Calculated properties

PBEsol run on NbS8V2W (Imm2, orthorhombic) finished: volumetric mass density = 4.896 g cm⁻³, mean NN distance = 2.304 Å, lattice parameter a = 8.148 Å, cell parameter along the b axis = 8.157 Å, c-axis length = 6.482 Å, ⟨d_NN⟩ (S site, 3-fold coordination) = 2.360 Å